Computed values

Mn$_2$FeIn (space group P4/mmm); HSE06 (remark: doubtful: this method may have relaxed the cell to another structure than the given one; without LO-TO splitting); ω$_{max}$(Γ) 215 cm-1
ordered AlP$_{0.625}$Sb$_{0.375}$ (space group Pm), biaxially strained by +2.25% in the (010) plane, cell otherwise fixed; MACE-MPA-0+D3(BJ) (machine-learned potential) (remark: without LO-TO splitting); ω$_{max}$(Γ) 397 cm-1
AgIrS$_2$ (space group R$\bar{3}$m); PBEsol (remark: without LO-TO splitting); ω$_{max}$(Γ) 424 cm-1
Sc$_3$ZnAl$_2$ (space group P4/mmm); r2SCAN (remark: without LO-TO splitting); ω$_{max}$(Γ) 291 cm-1
SrCaNCl (space group P$\bar{3}$m1); r2SCAN (remark: without LO-TO splitting); ω$_{max}$(Γ) 488 cm-1
Sr$_3$GeO (space group Pm$\bar{3}$m), in the Ca$_3$GeO lattice; PBEsol (remark: without LO-TO splitting); ω$_{max}$(Γ) 408 cm-1
B19 MoRh (space group Pmma), +2.4% uniaxial strain along [010]; HSE06 (remark: without LO-TO splitting); ω$_{max}$(Γ) 224 cm-1
ordered ZnAl$_{0.75}$Ga$_{0.25}$AsO (space group P1); r2SCAN (remark: without LO-TO splitting); ω$_{max}$(Γ) 641 cm-1
HfPSe (space group Immm); r2SCAN (remark: without LO-TO splitting); ω$_{max}$(Γ) 373 cm-1
Ruddlesden–Popper Sr$_3$Ti$_2$O$_7$, +0.8% biaxial strain parallel to (001); r2SCAN (remark: without LO-TO splitting); ω$_{max}$(Γ) 697 cm-1
Pd$_5$AgS (space group P4/mmm); PET-OMat-S (machine-learned potential) (remark: without LO-TO splitting); ω$_{max}$(Γ) 251 cm-1
MgAg2SiS4 (space group I-42m), at 4 GPa; r2SCAN (remark: without LO-TO splitting); ω$_{max}$(Γ) 532 cm-1
Ba$_3$Si$_5$ (space group P$\bar{6}$2m); HSE06 (remark: without LO-TO splitting); ω$_{max}$(Γ) 440 cm-1
GaAl$_2$N$_3$ (space group I4/mmm), at 20 GPa; PET-MAD-S 1.6 (machine-learned potential) (remark: without LO-TO splitting); ω$_{max}$(Γ) 770 cm-1
Sn$_2$In$_2$Te$_5$ (space group P$\bar{3}$m1); r2SCAN+rVV10 (remark: without LO-TO splitting); ω$_{max}$(Γ) 154 cm-1
WPdPt (space group Cmcm), +3.6% biaxial strain parallel to (100); HSE06 (remark: without LO-TO splitting); ω$_{max}$(Γ) 198 cm-1